Calculations on an O dangling bond (backed by one Al) with added H near the interface of amorphous Al2O3 on monolayer MoS2 (0.3 Å into the amorphous Al2O3 from interface 2) with HSE06+D3(BJ) (remark: one site in one model; includes a wider rearrangement of the stack; a lower structure may be missing; not checked against measurements) yield a binding energy (positive if bound) relative to a free H atom, Fermi level at mid-gap of monolayer MoS2 of 4.25 eV. With TASK, we obtain for O interstitial near the amorphous Hf0.5Zr0.5O2/amorphous SiO2 interface (4.0 Å inside amorphous Hf0.5Zr0.5O2 from interface 1, 3×Hf + 1×O bonding in charge state +2, 1×Hf + 1×Si in charge state -2) (remark: one site in one model; a metastable level in HSE06; the glass itself may hold the carrier; includes a wider rearrangement of the stack; not converged with the cell's size; its depth differs with its charge; the same calculation in HSE06 missed its lab check) a (-1/-2) charge transition level above the VBM of amorphous Hf0.5Zr0.5O2 of 0.60 eV. With PBEsol on rescaled r2SCAN geometries, we obtain for O interstitial migration in Ta5N6 [P6_3/mcm, hexagonal] (remark: not checked against measurements; the real crystal is probably full of vacancies, unlike this ideal one; a lower path may have been missed) a 3D migration energy barrier Em without zero-point correction of 2.47 eV and a migration energy Em for three-dimensional diffusion including r2SCAN ZPE of 2.47 eV. Calculations on He trapped at a vacancy of Co in CoAl [Pm-3m] (He next to 8 Al and 6 Co, including the vacancy's formation, He taken from He gas, removed Co referred to the pure element) with PBEsol on rescaled r2SCAN geometries (remark: not checked against measurements; run without spin, though r2SCAN would give the crystal moments) yield an E_sol (no ZPE) of 2.95 eV and a solution energy including r2SCAN zero-point energy of 3.05 eV.